Simulation summary

We ran LAK on r²SCAN+rVV10 geometries on HfS2:Re (space group P-3m1) with Re substituting 2.08% of Hf, [Re_Hf] = 3.1×10²⁰ cm⁻³ (non-SOC calculation, bulk layered phase, ordered array of charge-neutral dopants, undoped lattice constants from r2SCAN+rVV10) (remark: not checked against measurements; other states lie between the host-like edges) and found that its calculated shift in bandgap energy from the undoped to the doped crystal (host-like band edges) is -0.017 eV.